Relaxed structures from a DFT study of these cases:
- Fe on In's site with added H near the interface of amorphous HfO2 on amorphous In2O3
- Fe on In's site near the interface of amorphous HfO2 on amorphous In2O3

They can include metastable forms and reference structures, such as a clean host or a free molecule. Learned potentials proposed many of the starting structures, and made any amorphous part.

A periodic cell (FeHHf40In51O158, charge +3, net moment 3 μB), relaxed in r2SCAN:
251
Lattice="11 0 0 0 11 0 0 0 26.2338" pbc="T T T"
O 10.895 9.509 0.037
Hf 5.398 5.469 0.121
O 9.517 7.193 0.288
Hf 7.746 8.218 0.257
O 5.829 9.501 0.293
O 10.957 4.572 0.488
In 9.808 0.233 0.613
O 1.11 0.847 0.56
O 3.805 6.495 0.618
In 1.73 5.74 0.715
O 7.721 0.908 0.768
O 2.74 3.701 0.962
O 2.804 9.716 1.133
In 0.797 2.866 1.346
In 5.754 0.369 1.432
In 4.331 8.338 1.428
O 3.825 1.31 1.622
O 8.702 9.425 1.746
O 9.943 1.96 1.89
O 5.647 4.69 1.934
O 6.631 7.512 1.915
In 7.978 2.844 1.988
In 10.698 8.427 1.952
O 1.456 7.355 2.146
In 2.179 0.17 2.482
In 4.268 3.149 2.599
O 6.141 2.084 2.708
O 8.419 4.727 2.829
O 1.155 4.854 2.934
O 0.255 10.25 3.175
O 1.422 1.991 3.265
In 6.725 5.872 3.282
O 5.673 10.228 3.341
O 4.207 7.591 3.415
In 7.421 9.034 3.378
In 10.23 5.322 3.584
O 9.982 7.444 3.728
In 2.377 6.538 3.813
In 10.37 1.408 3.895
O 3.65 4.449 4.149
O 8.333 1.976 4.151
In 6.453 0.927 4.595
In 1.713 3.589 4.643
O 2.755 10.588 4.551
O 7.162 7.403 4.691
O 4.449 1.867 4.82
O 10.548 3.453 4.77
In 4.269 9.056 4.912
O 7.911 10.3 5.032
In 0.897 9.685 5.144
O 6.619 4.777 5.184
O 2.3 8.075 5.43
In 8.451 3.493 5.614
O 1.486 5.556 5.61
In 9.109 7.591 5.645
O 10.754 0.552 5.742
In 4.952 3.637 5.721
O 9.309 5.529 5.716
In 3.284 0.801 6.258
O 6.736 2.272 6.342
O 5.109 10.518 6.414
O 2.05 2.616 6.495
O 10.447 8.964 6.545
In 6.383 6.306 6.622
O 4.772 7.684 6.59
In 9.025 10.602 6.721
In 10.92 4.978 6.987
In 2.863 6.601 6.976
O 4.44 4.973 7.234
O 7.67 7.97 7.274
O 9.731 3.202 7.448
In 0.419 1.671 7.526
O 1.881 10.862 7.623
In 5.828 9.107 7.914
In 6.081 1.221 8.035
O 4.069 1.728 8.118
O 1.77 5.073 8.202
O 10.49 6.641 8.206
O 7.495 5.371 8.348
O 7.462 10.658 8.316
O 10.166 0.23 8.39
In 3.118 3.562 8.545
O 2.033 7.771 8.621
In 0.518 9.394 8.582
In 8.665 7.209 8.967
O 1.484 2.256 9.345
In 8.575 3.595 9.308
H 2.692 7.9 9.344
O 6.698 2.631 9.366
O 5.677 7.611 9.376
O 4.766 10.369 9.394
In 2.841 0.502 9.654
O 9.723 8.986 9.722
In 6.03 5.527 9.821
In 0.801 5.974 9.803
O 10.306 4.475 10.035
In 8.823 10.986 10.021
O 4.335 4.325 10.14
O 1.506 10.069 10.365
O 9.337 1.941 10.642
O 5.142 9.89 10.758
O 8.091 7.089 10.929
In 5.424 2.678 11.129
In 0.307 2.889 11.054
O 3.28 7.441 11.065
Fe 5.173 8.134 11.137
O 3.624 1.619 11.242
O 7.31 4.299 11.316
O 0.383 7.159 11.433
O 1.655 4.736 11.481
O 5.562 6.368 11.707
In 9.576 8.28 11.811
In 1.826 8.7 11.886
O 6.726 1.324 11.999
In 3.6 5.487 11.954
O 8.585 10.215 12.007
In 8.273 2.731 12.416
O 0.893 1.667 12.733
In 7.498 6.023 12.658
O 10.139 3.738 12.848
In 0.119 5.549 12.916
O 5.669 8.7 12.922
O 4.517 3.692 12.957
In 6.625 10.526 12.969
In 2.88 2.337 13.097
O 0.094 9.122 13.184
O 9.373 6.82 13.397
O 3.039 9.089 13.503
In 9.961 10.772 13.647
O 9.167 1.609 13.975
O 3.848 6.082 14.054
O 7.094 3.341 14.164
O 1.548 3.937 14.161
O 3.594 0.997 14.528
Hf 0.055 2.621 14.54
O 6.587 5.927 14.501
Hf 4.427 8.088 14.636
O 0.695 6.392 14.739
O 8.806 9.279 14.665
In 2.117 10.457 14.743
Hf 5.369 4.242 14.811
O 6.787 0.314 14.986
O 0.366 0.529 15.115
Hf 10.352 7.938 15.21
Hf 2.373 5.482 15.486
Hf 7.873 2.147 15.642
O 6.172 8.407 15.554
O 9.595 3.564 15.654
O 1.105 8.849 15.685
O 3.539 3.812 15.83
O 3.772 9.739 16.022
Hf 4.839 0.604 16.169
O 9.094 6.454 16.214
O 3.311 7.183 16.244
O 5.839 2.556 16.26
Hf 7.047 6.796 16.395
Hf 7.97 9.95 16.434
O 9.067 0.702 16.534
O 0.869 2.445 16.532
O 5.643 5.299 16.671
O 9.861 9.08 16.948
Hf 9.306 4.696 17.288
Hf 2.264 8.554 17.322
Hf 0.036 0.806 17.384
O 1.759 5.045 17.352
O 6.217 10.739 17.41
O 7.975 3.171 17.499
O 3.554 1.124 17.578
Hf 2.522 3.096 17.625
O 7.461 8.338 17.664
O 1.354 10.365 17.912
Hf 6.199 3.965 18.024
O 0.712 7.448 18.088
O 7.579 5.597 18.236
O 4.352 3.4 18.517
O 10.582 4.456 18.742
O 8.474 10.252 18.819
O 1.431 1.668 18.914
Hf 10.068 8.604 18.938
O 10.001 1.566 18.993
Hf 6.522 9.662 19.09
O 3.132 9.014 19.174
Hf 1.207 5.812 19.337
Hf 2.861 0.126 19.376
O 5.772 7.856 19.492
O 2.083 3.869 19.605
O 3.147 6.22 19.614
O 4.915 10.745 19.849
O 8.989 7.237 19.861
Hf 0.18 2.931 20.112
O 6.062 4.481 20.074
Hf 7.085 6.409 20.235
O 10.506 9.966 20.329
Hf 8.896 0.562 20.403
Hf 4.034 3.659 20.488
O 7.165 1.785 20.557
O 0.427 7.485 20.585
Hf 3.987 7.643 20.564
O 3.607 1.687 20.768
O 7.131 10.227 21.043
O 0.26 4.935 21.147
O 1.933 10.708 21.212
O 9.544 2.476 21.312
O 8.396 5.132 21.272
Hf 5.578 0.762 21.491
O 5.437 6.629 21.619
Hf 7.429 3.465 21.807
Hf 9.847 6.543 21.836
Hf 0.835 9.095 21.793
O 3.154 4.704 21.95
O 1.044 2.463 21.972
O 7.782 7.578 21.991
O 5.336 2.85 22.106
O 2.732 8.002 22.1
O 9.257 0.13 22.365
O 9.982 8.528 22.662
O 4.246 10.896 22.713
Hf 2.455 1.056 22.799
Hf 8.004 9.56 22.887
Hf 1.272 4.447 22.997
O 6.476 4.74 23.226
O 0.538 6.439 23.222
Hf 10.205 1.768 23.259
O 6.755 0.282 23.518
O 8.18 2.712 23.467
Hf 4.42 4.363 23.54
Hf 6.574 6.748 23.452
O 6.166 8.777 23.689
O 0.791 0.556 23.776
O 2.974 2.799 23.791
O 9.067 6.294 23.914
O 1.149 8.994 23.873
O 10.721 3.646 24.01
Hf 2.627 7.28 24.078
O 4.647 6.339 24.189
O 2.494 5.215 24.437
Hf 5.035 10.291 24.529
Hf 10.448 7.869 24.706
O 3.135 0.41 24.838
O 8.588 9.061 24.827
O 9.348 1.105 25.013
O 3.531 8.884 24.959
Hf 7.421 1.757 25.081
In 9.403 4.748 25.341
O 4.96 3.787 25.429
O 5.484 1.095 25.599
O 6.866 6.602 25.582
O 1.247 7.303 25.624
Hf 1.794 10.091 25.574
In 3.53 2.205 25.85
O 7.868 3.551 26.134

A periodic cell (FeHHf40In51O158, charge +2, net moment 4 μB), relaxed in r2SCAN:
251
Lattice="11 0 0 0 11 0 0 0 26.2338" pbc="T T T"
O 10.907 9.508 0.016
Hf 5.412 5.465 0.179
O 9.539 7.205 0.298
Hf 7.755 8.21 0.254
O 5.851 9.489 0.264
O 10.974 4.582 0.389
O 1.122 0.852 0.545
In 9.835 0.241 0.604
O 3.818 6.513 0.624
O 7.741 0.898 0.731
In 1.73 5.749 0.701
O 2.747 3.709 0.978
O 2.811 9.687 1.127
In 5.772 0.366 1.401
In 0.79 2.911 1.351
In 4.376 8.351 1.447
O 3.827 1.295 1.595
O 8.698 9.45 1.703
O 9.947 1.992 1.847
O 6.653 7.486 1.91
In 10.674 8.424 1.944
In 7.978 2.854 1.988
O 5.613 4.705 1.997
O 1.41 7.322 2.179
In 2.172 0.179 2.444
O 6.143 2.079 2.635
In 4.25 3.117 2.654
O 1.024 4.811 2.853
O 8.307 4.671 3.073
O 0.234 10.254 3.119
O 1.402 1.99 3.256
O 5.698 10.198 3.267
In 6.592 5.927 3.395
O 4.249 7.567 3.422
In 7.486 9.021 3.374
In 10.181 5.422 3.616
O 9.797 7.525 3.72
In 2.406 6.504 3.797
In 10.356 1.415 3.865
O 8.318 1.905 4.052
O 3.536 4.534 4.133
In 6.414 0.915 4.55
O 2.738 10.594 4.503
O 4.409 1.993 4.628
In 1.609 3.639 4.599
O 10.459 3.462 4.752
O 7.044 7.492 4.752
In 4.285 9.088 4.884
O 7.908 10.281 5.032
In 0.858 9.662 5.076
O 6.461 4.888 5.305
O 2.279 8.095 5.338
In 8.345 3.572 5.401
O 1.292 5.628 5.512
O 10.764 0.527 5.698
O 9.217 5.549 5.689
In 8.95 7.596 5.745
In 4.806 3.698 5.777
In 3.279 0.903 6.123
O 6.809 2.324 6.201
O 5.162 10.705 6.206
O 1.922 2.608 6.393
O 10.401 8.938 6.496
O 4.682 7.952 6.701
In 9.047 10.638 6.682
In 6.129 6.364 6.83
In 10.799 4.955 6.95
In 2.672 6.725 6.97
O 4.271 5.249 7.15
O 9.694 3.147 7.437
O 7.496 7.952 7.416
In 0.403 1.673 7.483
O 4.288 2.377 7.469
O 1.969 10.923 7.584
In 6.103 1.431 7.898
In 5.777 9.389 7.894
O 1.611 5.029 8.085
O 10.227 6.538 8.223
O 7.504 10.799 8.259
O 10.266 0.155 8.357
In 3.023 3.637 8.521
O 7.303 5.301 8.541
In 0.504 9.265 8.531
O 1.863 7.699 8.618
O 4.797 0.045 9.025
In 8.46 7.121 9.099
O 1.53 2.231 9.328
In 8.718 3.565 9.319
H 4.463 7.664 9.408
O 5.412 7.885 9.439
In 2.689 0.411 9.581
O 6.681 2.525 9.582
In 0.804 6.067 9.702
O 9.689 8.905 9.652
O 10.43 4.469 10.035
In 8.93 10.937 9.967
O 4.059 4.396 10.119
In 6.05 4.615 10.099
O 1.413 10.009 10.391
O 9.396 1.911 10.617
In 5.532 0.85 10.867
In 0.374 2.917 11.088
O 7.907 7.413 11.083
O 3.583 1.28 11.288
O 7.771 4.378 11.318
O 3.611 7.502 11.339
O 6 9.749 11.265
O 0.514 7.18 11.427
Fe 5.556 8.016 11.403
O 1.685 4.762 11.508
O 5.708 6.125 11.639
In 9.735 8.295 11.752
In 2 8.682 11.877
In 3.652 5.444 11.991
O 8.921 10.253 11.971
O 6.894 1.091 12.297
In 8.273 2.672 12.413
O 0.963 1.644 12.747
In 7.614 6.034 12.706
O 10.209 3.716 12.866
In 0.208 5.532 12.908
In 3.002 2.286 13.06
O 4.474 3.725 13.064
O 5.926 8.263 13.183
In 7.08 10.16 13.194
O 0.228 9.08 13.254
O 9.489 6.852 13.353
O 3.199 9.121 13.543
In 10.222 10.858 13.546
O 9.242 1.601 13.989
O 7.125 3.327 14.147
O 1.595 3.95 14.199
O 3.948 6.077 14.155
O 3.65 1.004 14.576
Hf 0.117 2.648 14.559
O 6.759 5.878 14.578
O 8.777 9.382 14.569
O 0.758 6.413 14.735
Hf 5.403 4.251 14.811
Hf 4.446 8.059 14.784
In 2.217 10.441 14.804
O 6.845 0.289 15.073
O 0.47 0.54 15.139
Hf 10.442 7.979 15.126
Hf 2.414 5.466 15.519
Hf 7.928 2.17 15.624
O 9.648 3.597 15.641
O 6.211 8.394 15.718
O 1.196 8.816 15.695
O 3.58 3.819 15.903
O 3.83 9.737 16.099
Hf 4.897 0.612 16.195
O 9.199 6.495 16.228
O 5.892 2.563 16.276
O 3.331 7.17 16.335
Hf 7.138 6.781 16.44
Hf 8.035 10.017 16.456
O 9.123 0.754 16.552
O 0.892 2.462 16.571
O 5.681 5.324 16.702
O 9.965 9.213 16.833
Hf 9.383 4.708 17.284
Hf 0.089 0.797 17.389
O 1.751 5.052 17.371
Hf 2.248 8.525 17.399
O 6.244 10.694 17.444
O 8.031 3.198 17.48
O 3.624 1.147 17.614
Hf 2.562 3.108 17.649
O 7.738 8.331 17.734
O 1.462 10.395 17.873
Hf 6.242 3.968 18.018
O 0.656 7.471 18.14
O 7.644 5.594 18.241
O 4.396 3.417 18.542
O 10.609 4.442 18.777
Hf 9.905 8.592 18.808
O 8.483 10.326 18.778
O 1.477 1.662 18.933
O 10.057 1.55 19.01
Hf 6.555 9.643 19.109
O 3.144 9.015 19.219
Hf 2.905 0.127 19.379
Hf 1.21 5.811 19.383
O 5.815 7.815 19.42
O 2.123 3.871 19.63
O 3.152 6.245 19.598
O 9.042 7.178 19.892
O 4.955 10.706 19.876
Hf 0.224 2.913 20.128
O 6.116 4.463 20.086
Hf 7.125 6.386 20.249
O 10.494 9.864 20.24
Hf 8.934 0.56 20.399
Hf 4.078 3.638 20.51
O 7.198 1.764 20.562
Hf 4.024 7.637 20.56
O 0.507 7.386 20.679
O 3.651 1.67 20.775
O 7.185 10.201 21.031
O 0.288 4.888 21.183
O 1.923 10.711 21.203
O 9.573 2.453 21.319
O 8.43 5.105 21.288
Hf 5.62 0.742 21.515
O 5.481 6.637 21.601
Hf 0.844 9.067 21.748
Hf 7.457 3.447 21.811
Hf 9.886 6.51 21.85
O 1.082 2.434 21.98
O 3.198 4.7 21.962
O 7.811 7.561 21.992
O 5.372 2.824 22.126
O 2.777 7.993 22.097
O 9.323 0.088 22.344
O 10.013 8.5 22.655
O 4.261 10.873 22.705
Hf 2.478 1.03 22.808
Hf 8.045 9.532 22.877
Hf 1.312 4.417 23.021
O 6.492 4.734 23.22
Hf 10.237 1.737 23.259
O 0.545 6.391 23.281
O 6.781 0.281 23.479
O 8.219 2.726 23.481
Hf 6.601 6.739 23.463
Hf 4.446 4.359 23.569
O 6.193 8.773 23.67
O 0.82 0.543 23.799
O 2.985 2.792 23.798
O 1.17 8.98 23.842
O 9.062 6.281 23.915
O 10.75 3.607 23.995
Hf 2.656 7.276 24.067
O 4.665 6.344 24.165
O 2.527 5.21 24.457
Hf 5.053 10.275 24.52
Hf 10.476 7.855 24.709
O 3.158 0.397 24.839
O 8.605 9.031 24.81
O 3.556 8.88 24.937
O 9.36 1.075 24.989
Hf 7.436 1.745 25.077
In 9.403 4.702 25.281
O 4.971 3.794 25.463
O 5.501 1.09 25.566
O 6.87 6.586 25.587
O 1.292 7.344 25.635
Hf 1.809 10.068 25.561
In 3.526 2.201 25.864
O 7.871 3.551 26.142

A periodic cell (FeHHf40In51O158, charge +2, net moment 4 μB), relaxed in r2SCAN:
251
Lattice="11 0 0 0 11 0 0 0 26.2338" pbc="T T T"
O 10.905 9.514 0.03
Hf 5.403 5.496 0.182
O 9.527 7.212 0.304
Hf 7.742 8.218 0.257
O 5.846 9.507 0.266
O 10.96 4.584 0.418
O 1.116 0.856 0.549
In 9.827 0.243 0.606
O 3.798 6.534 0.615
O 7.74 0.896 0.729
In 1.718 5.754 0.736
O 2.735 3.719 0.982
O 2.812 9.701 1.138
In 0.786 2.904 1.349
In 5.764 0.378 1.4
In 4.371 8.358 1.464
O 3.818 1.308 1.599
O 8.679 9.44 1.72
O 9.942 1.989 1.851
O 6.597 7.483 1.886
In 7.977 2.864 1.984
O 5.585 4.712 1.996
In 10.664 8.43 1.956
O 1.412 7.347 2.189
In 2.168 0.187 2.458
O 6.139 2.088 2.628
In 4.243 3.123 2.662
O 1.035 4.838 2.873
O 8.304 4.705 2.999
O 0.223 10.267 3.127
O 1.399 2.001 3.259
O 5.669 10.209 3.271
In 6.587 5.912 3.387
O 4.22 7.573 3.439
In 7.446 9.028 3.372
In 10.163 5.407 3.598
O 9.818 7.516 3.728
In 2.378 6.521 3.825
In 10.345 1.417 3.868
O 8.309 1.942 4.053
O 3.539 4.519 4.154
In 6.419 0.93 4.542
O 2.722 10.603 4.513
O 4.428 1.972 4.643
In 1.603 3.647 4.611
O 10.459 3.458 4.747
O 7.034 7.479 4.714
In 4.256 9.086 4.899
O 7.884 10.306 5.02
In 0.837 9.671 5.088
O 6.473 4.859 5.312
O 2.259 8.11 5.368
In 8.36 3.549 5.466
O 1.313 5.63 5.544
O 10.727 0.53 5.706
O 9.218 5.537 5.668
In 8.943 7.581 5.723
In 4.806 3.683 5.79
In 3.269 0.899 6.136
O 6.834 2.271 6.238
O 5.128 10.664 6.258
O 1.921 2.612 6.403
O 10.374 8.941 6.497
O 4.656 7.903 6.704
In 9.001 10.62 6.696
In 6.128 6.337 6.838
In 10.792 4.996 6.959
In 2.689 6.735 7.014
O 4.272 5.218 7.181
O 7.503 7.942 7.328
O 9.688 3.175 7.448
In 0.388 1.682 7.476
O 4.286 2.356 7.475
O 1.95 10.922 7.588
In 6.084 1.368 7.91
In 5.695 9.329 7.921
O 1.598 5.037 8.111
O 10.243 0.172 8.342
O 10.134 6.513 8.263
O 7.481 10.746 8.325
In 3.006 3.629 8.51
O 7.309 5.277 8.522
In 0.474 9.285 8.517
O 1.78 7.701 8.607
O 4.78 0.057 9.103
In 8.348 7.192 9.104
O 1.514 2.221 9.33
In 8.731 3.608 9.343
O 5.81 7.869 9.467
In 2.679 0.409 9.593
O 6.64 2.51 9.589
In 0.745 6.086 9.696
O 9.672 8.923 9.663
In 8.977 10.964 9.989
O 4.062 4.272 10.149
O 10.444 4.465 10.086
In 6.035 4.622 10.05
H 6.581 9.765 10.316
O 1.383 10.019 10.389
O 9.398 1.928 10.628
In 5.479 1.104 10.906
In 0.391 2.908 11.111
O 7.993 7.374 11.136
O 6.075 9.791 11.139
Fe 5.51 7.934 11.238
O 3.514 1.281 11.348
O 7.757 4.334 11.307
O 3.623 7.485 11.29
O 0.54 7.164 11.447
O 1.694 4.728 11.547
O 5.724 6.08 11.592
In 9.77 8.29 11.772
In 2.015 8.675 11.837
In 3.662 5.416 11.964
O 8.916 10.247 11.988
O 6.891 1.066 12.31
In 8.283 2.655 12.437
In 7.64 5.999 12.689
O 0.922 1.609 12.774
O 10.206 3.71 12.898
In 0.219 5.522 12.925
O 5.825 8.345 13.035
In 2.957 2.321 13.12
O 4.501 3.693 13.057
In 7.096 10.136 13.225
O 0.247 9.08 13.251
O 9.512 6.837 13.385
O 3.178 9.138 13.507
In 10.251 10.859 13.544
O 9.24 1.579 14.015
O 3.909 6.077 14.096
O 7.154 3.315 14.173
O 1.609 3.91 14.208
O 6.697 5.884 14.514
O 3.648 1.002 14.586
Hf 0.1 2.639 14.586
O 8.812 9.377 14.588
Hf 4.445 8.049 14.689
Hf 5.419 4.22 14.799
O 0.756 6.379 14.776
In 2.208 10.443 14.779
O 6.86 0.273 15.081
O 0.471 0.538 15.173
Hf 10.437 7.955 15.15
Hf 2.435 5.46 15.518
O 6.223 8.405 15.556
Hf 7.933 2.137 15.655
O 9.64 3.574 15.674
O 1.187 8.833 15.701
O 3.594 3.804 15.893
O 3.826 9.725 16.083
Hf 4.902 0.598 16.198
O 9.148 6.462 16.203
O 5.893 2.545 16.276
O 3.362 7.161 16.298
Hf 7.109 6.79 16.396
Hf 8.044 9.981 16.476
O 9.14 0.721 16.585
O 0.902 2.473 16.586
O 5.69 5.31 16.677
O 9.912 9.068 16.896
Hf 9.355 4.711 17.297
Hf 0.101 0.814 17.412
O 1.803 5.045 17.382
Hf 2.313 8.544 17.359
O 8.022 3.183 17.508
O 6.272 10.739 17.462
O 3.608 1.116 17.61
Hf 2.58 3.096 17.65
O 7.522 8.336 17.672
O 1.395 10.352 17.939
Hf 6.242 3.971 18.02
O 0.747 7.447 18.109
O 7.628 5.603 18.241
O 4.409 3.389 18.547
O 10.622 4.461 18.76
O 8.533 10.246 18.809
O 1.482 1.659 18.945
Hf 10.098 8.601 18.919
O 10.051 1.569 19.015
Hf 6.571 9.644 19.11
O 3.171 9.011 19.207
Hf 2.911 0.122 19.398
Hf 1.248 5.81 19.355
O 5.806 7.841 19.487
O 2.133 3.867 19.627
O 3.185 6.227 19.626
O 9.028 7.244 19.865
O 4.96 10.719 19.881
Hf 0.226 2.931 20.125
O 6.115 4.479 20.084
Hf 7.124 6.406 20.243
O 10.542 9.951 20.323
Hf 8.941 0.559 20.407
Hf 4.087 3.651 20.512
O 7.207 1.78 20.567
O 0.463 7.476 20.603
Hf 4.026 7.641 20.584
O 3.655 1.68 20.784
O 7.19 10.221 21.039
O 0.303 4.933 21.16
O 1.964 10.707 21.228
O 9.582 2.474 21.32
O 8.441 5.13 21.276
Hf 5.626 0.756 21.511
O 5.478 6.626 21.621
Hf 7.467 3.466 21.809
Hf 9.884 6.544 21.844
Hf 0.867 9.093 21.799
O 1.089 2.461 21.978
O 3.2 4.705 21.963
O 7.815 7.574 21.994
O 5.381 2.844 22.122
O 2.761 7.998 22.114
O 9.299 0.123 22.364
O 10.011 8.526 22.668
O 4.273 10.896 22.717
Hf 2.492 1.056 22.812
Hf 8.04 9.554 22.887
Hf 1.312 4.447 23.005
O 6.505 4.745 23.227
O 0.56 6.434 23.239
Hf 10.242 1.762 23.26
O 6.786 0.289 23.498
O 8.222 2.736 23.478
Hf 6.601 6.751 23.462
Hf 4.453 4.376 23.569
O 6.188 8.785 23.672
O 0.822 0.552 23.778
O 3.004 2.806 23.803
O 9.083 6.296 23.915
O 1.169 8.992 23.88
O 10.754 3.639 23.991
Hf 2.651 7.284 24.095
O 4.667 6.358 24.179
O 2.524 5.221 24.445
Hf 5.052 10.29 24.53
Hf 10.466 7.87 24.722
O 3.155 0.416 24.847
O 8.598 9.049 24.823
O 9.375 1.104 24.998
O 3.551 8.897 24.951
Hf 7.442 1.755 25.076
In 9.403 4.718 25.292
O 4.968 3.823 25.468
O 5.499 1.113 25.57
O 6.879 6.59 25.58
O 1.266 7.316 25.64
Hf 1.811 10.094 25.581
In 3.537 2.224 25.867
O 7.873 3.556 26.138

A periodic cell (FeHHf40In51O158, charge +2, net moment 4 μB), relaxed in r2SCAN:
251
Lattice="11 0 0 0 11 0 0 0 26.2338" pbc="T T T"
O 10.899 9.509 0.021
Hf 5.43 5.49 0.209
Hf 7.741 8.215 0.24
O 5.853 9.504 0.246
O 9.528 7.194 0.279
O 10.982 4.595 0.414
In 9.839 0.25 0.596
O 1.114 0.843 0.556
O 3.825 6.53 0.617
O 7.742 0.901 0.729
In 1.745 5.763 0.703
O 2.745 3.715 0.98
O 2.825 9.684 1.132
In 5.765 0.371 1.391
In 0.796 2.913 1.367
In 4.393 8.353 1.486
O 3.819 1.297 1.591
O 8.687 9.423 1.698
O 9.948 1.994 1.845
O 6.589 7.451 1.852
In 10.676 8.412 1.945
In 7.975 2.853 1.994
O 5.593 4.693 2.012
O 1.427 7.326 2.187
In 2.174 0.169 2.455
O 6.135 2.075 2.631
In 4.236 3.107 2.666
O 1.042 4.814 2.874
O 8.296 4.684 3.038
O 0.232 10.242 3.122
O 5.676 10.182 3.237
O 1.409 1.982 3.263
In 6.572 5.914 3.4
In 7.465 9.025 3.352
O 4.243 7.543 3.454
In 10.174 5.391 3.602
O 9.828 7.497 3.715
In 2.388 6.492 3.827
In 10.35 1.397 3.859
O 8.31 1.908 4.045
O 3.537 4.504 4.159
In 6.41 0.902 4.535
O 2.737 10.565 4.504
O 4.413 1.956 4.633
In 1.599 3.63 4.623
O 10.453 3.435 4.723
O 7.045 7.493 4.689
In 4.281 9.049 4.928
O 7.901 10.297 4.996
In 0.856 9.642 5.083
O 6.463 4.874 5.319
In 8.354 3.545 5.426
O 2.283 8.078 5.376
O 1.298 5.611 5.548
O 10.748 0.508 5.694
O 9.227 5.519 5.673
In 8.941 7.562 5.712
In 4.816 3.657 5.788
In 3.274 0.871 6.122
O 6.8 2.297 6.204
O 5.158 10.647 6.225
O 1.923 2.592 6.409
O 10.387 8.912 6.483
In 9.027 10.601 6.666
O 4.675 7.884 6.755
In 6.123 6.296 6.888
In 10.782 4.985 6.985
In 2.685 6.713 7.027
O 4.257 5.182 7.181
O 7.525 7.897 7.318
O 9.692 3.134 7.414
In 0.392 1.649 7.474
O 4.279 2.318 7.48
O 1.95 10.898 7.569
In 6.084 1.341 7.87
In 5.773 9.294 7.956
O 1.594 5.027 8.121
O 10.248 0.131 8.344
O 10.129 6.512 8.284
O 7.501 10.741 8.255
In 3.003 3.611 8.498
O 7.293 5.223 8.529
In 0.454 9.249 8.526
O 1.781 7.684 8.623
O 4.779 10.951 9.024
In 8.322 7.153 9.133
O 1.521 2.2 9.326
In 8.718 3.525 9.291
O 5.97 7.809 9.48
In 2.679 0.379 9.556
O 6.669 2.421 9.567
In 0.738 6.072 9.714
O 9.65 8.889 9.68
O 10.433 4.422 10.018
In 8.923 10.902 9.963
O 4.043 4.295 10.136
In 6.027 4.53 10.061
O 1.389 10.001 10.391
O 9.406 1.865 10.613
In 5.545 0.767 10.834
In 0.382 2.919 11.086
O 7.77 4.242 11.245
O 8.061 7.257 11.198
Fe 5.641 7.902 11.231
O 3.597 1.21 11.271
O 3.692 7.497 11.322
O 5.981 9.686 11.335
O 1.701 4.749 11.526
O 0.574 7.183 11.463
O 5.782 6.052 11.608
In 9.783 8.281 11.786
In 2.071 8.677 11.824
In 3.678 5.459 11.941
O 8.896 10.239 11.994
O 6.817 1.08 12.344
In 8.27 2.576 12.374
In 7.842 5.774 12.684
O 0.998 1.713 12.761
O 10.171 3.755 12.866
In 3.042 2.267 12.995
In 0.292 5.529 12.962
O 4.451 3.752 13.06
O 5.906 8.189 13.235
In 7.058 10.146 13.203
O 0.218 9.097 13.289
O 9.575 6.819 13.42
O 3.188 9.152 13.534
In 10.156 10.832 13.604
H 6.345 7.412 13.695
O 9.229 1.617 13.987
O 7.162 3.458 14.111
O 1.541 4.031 14.245
O 3.97 6.103 14.204
O 6.787 6.04 14.468
O 3.636 1.026 14.566
Hf 0.11 2.676 14.552
O 8.72 9.369 14.598
Hf 5.386 4.328 14.774
O 0.812 6.485 14.778
In 2.183 10.483 14.772
Hf 4.335 8.116 14.879
O 6.836 0.322 15.073
O 0.44 0.569 15.133
Hf 10.463 7.99 15.141
Hf 7.913 2.233 15.6
O 9.638 3.627 15.646
Hf 2.421 5.484 15.552
O 1.2 8.873 15.712
O 6.123 8.4 15.752
O 3.59 3.842 15.899
O 3.78 9.792 16.115
Hf 4.882 0.662 16.188
O 5.886 2.612 16.227
O 9.213 6.526 16.247
Hf 7.156 6.84 16.429
O 3.296 7.202 16.4
O 9.102 0.822 16.546
Hf 8.031 10.089 16.475
O 0.89 2.48 16.564
O 5.715 5.37 16.632
O 9.973 9.297 16.839
Hf 9.374 4.735 17.293
Hf 0.072 0.828 17.394
O 1.743 5.067 17.389
Hf 2.204 8.573 17.438
O 6.218 10.727 17.439
O 8.007 3.233 17.475
O 3.623 1.188 17.621
Hf 2.551 3.129 17.661
O 7.744 8.376 17.715
O 1.441 10.436 17.909
Hf 6.226 4.021 17.994
O 0.624 7.498 18.143
O 7.625 5.639 18.223
O 4.388 3.471 18.533
O 10.597 4.467 18.783
Hf 9.884 8.633 18.803
O 8.46 10.374 18.771
O 1.469 1.702 18.933
O 10.049 1.58 19.012
Hf 6.535 9.682 19.112
O 3.138 9.058 19.232
Hf 2.898 0.167 19.396
Hf 1.199 5.837 19.396
O 5.811 7.85 19.407
O 2.119 3.901 19.641
O 3.136 6.287 19.593
O 9.03 7.211 19.883
O 4.948 10.742 19.885
Hf 0.218 2.942 20.138
O 6.115 4.492 20.068
Hf 7.118 6.417 20.247
O 10.472 9.892 20.241
Hf 8.925 0.591 20.405
Hf 4.078 3.671 20.513
O 7.192 1.791 20.566
Hf 4.018 7.671 20.559
O 0.501 7.412 20.683
O 3.644 1.705 20.774
O 7.181 10.226 21.029
O 0.281 4.914 21.186
O 1.907 10.747 21.206
O 9.566 2.481 21.32
O 8.426 5.132 21.275
Hf 5.618 0.772 21.53
O 5.476 6.667 21.583
Hf 7.453 3.476 21.81
Hf 0.836 9.095 21.753
Hf 9.878 6.537 21.852
O 1.075 2.465 21.987
O 3.195 4.727 21.966
O 7.807 7.585 21.989
O 5.368 2.853 22.123
O 2.77 8.027 22.092
O 9.315 0.117 22.347
O 10.007 8.526 22.654
O 4.249 10.903 22.708
Hf 2.466 1.056 22.821
Hf 8.04 9.558 22.876
Hf 1.305 4.441 23.03
O 6.481 4.763 23.205
Hf 10.228 1.769 23.266
O 0.553 6.421 23.277
O 6.771 0.305 23.473
O 8.206 2.745 23.477
Hf 6.585 6.766 23.454
Hf 4.441 4.387 23.58
O 6.184 8.8 23.657
O 0.806 0.573 23.801
O 2.986 2.815 23.803
O 1.163 9.007 23.844
O 9.075 6.299 23.905
O 10.74 3.641 24.004
O 4.649 6.379 24.136
Hf 2.649 7.297 24.063
O 2.522 5.23 24.465
Hf 5.044 10.293 24.523
Hf 10.474 7.875 24.707
O 3.146 0.415 24.849
O 8.597 9.046 24.807
O 3.551 8.902 24.924
O 9.354 1.097 24.989
Hf 7.434 1.773 25.082
In 9.407 4.751 25.314
O 4.973 3.833 25.472
O 5.497 1.117 25.562
O 6.875 6.59 25.556
O 1.292 7.365 25.637
Hf 1.812 10.072 25.58
In 3.534 2.222 25.867
O 7.874 3.57 26.146
